Computed values

Crystal  System  Functional  Remark  O 1s binding energy shift in the initial-state approximation, relative to the O mean in the pristine film [eV]  ΔEB(O 1s, initial state) with respect to the same site in the defect-free cell [eV]
amorphous InGaZnO4 of low density (4.75 g/cm³)  O atom (bonded to 3 In and 1 Ga; to 2 In and 1 Ga without the defect; 3.36 Å from the defect) at an O vacancy (charge 0; the missing O was bonded to 3 In; nearest metals In at 1.9 Å, In at 2.1 Å, In at 2.4 Å, Ga at 3.3 Å and Ga at 3.6 Å)  r2SCAN  not checked against measurements; a learned potential made the glass; with the core hole its sign may differ  0.06  0.05
amorphous In-Ga-Zn oxide (In:Ga:Zn = 5:1:3)  O atom (bonded to 4 In; 3.61 Å from the defect) at interstitial H (charge -1; as a hydroxyl; nearest metals Zn at 2.7 Å, In at 2.8 Å, In at 2.8 Å, In at 2.8 Å and Zn at 2.9 Å)  r2SCAN  not checked against measurements; a learned potential made the glass; it may ionize in a larger cell; metals trap two of the electrons, and in HSE06 such forms are almost never as stable as charge +1; includes a lasting rearrangement of the glass; without the cell's charged background, about 0.2 eV higher per unit of positive charge; with the core hole its sign may differ  0.07  0.25
amorphous In-Ga oxide (In:Ga = 1:1)  O atom (bonded to 3 In and 1 Ga; 3.72 Å from the defect) at interstitial H (charge -1; as H on metal; nearest metals Ga at 1.7 Å, In at 2.0 Å, Ga at 3.3 Å, In at 3.3 Å and In at 3.4 Å)  r2SCAN  not checked against measurements; a learned potential made the glass; usually not the lowest form at this charge; without the cell's charged background, about 0.2 eV higher per unit of positive charge; with the core hole its sign may differ  0.01  -0.54
a-Ga-Zn-O (cation ratio Ga:Zn = 1:5)  O atom (bonded to 1 Ga and 3 Zn; 3.67 Å from the defect) at an O vacancy (charge +2; the missing O was bonded to 4 Zn; nearest metals Zn at 2.4 Å, Zn at 2.5 Å, Zn at 2.5 Å, Zn at 2.7 Å and Zn at 3.6 Å)  r2SCAN  not checked against measurements; a learned potential made the glass; without the cell's charged background, about 0.2 eV higher per unit of positive charge; with the core hole its sign may differ  0.42  -0.05